DFT results

Al substituting for Ir at the metastable form of the coincidence interface of IrAl(110) with O-terminated α-quartz SiO2(0001), most stable site, one antisite atom per 1.27 nm², matched at 10:6 surface cells, rotated by 0°, SiO2 strained by 1.4% and -0.6% | r²SCAN (remark: an idealized interface, with no sites tried inside the SiO2; the partner has distorted; the clean interface may be only metastable; the host has moments that may be an artifact) | r_min(Al-O), measured from the antisite atom: 1.94 angstrom | r_min(Al-Ir), measured from the antisite atom: 2.54 angstrom | d_min(Al-Al) from the antisite atom: 2.64 angstrom | Bader charge of the antisite Al atom: 2.20 e | volume of the Voronoi polyhedron around the Al antisite atom: 16.1 Å^3